compound & case & theory & remark & d_min(Mg_ads-Al_surf) [Å] & largest Δd(Mg-C) on adsorption [Å] & largest adsorption-induced change in C-C bond length [Å] & largest Δd(C-H) on adsorption [Å] \\
\hline
MgCp2 adsorbed on bare RuAl(110) & adsorbed as the whole molecule, 1.00 per square nanometre & r2SCAN+rVV10 & partly dissociated, with a bond stretched by over 18%; at best metastable, as a reacted form is lower in r2SCAN+rVV10 & 3.01 & 1.522 & 0.026 & 0.026 \\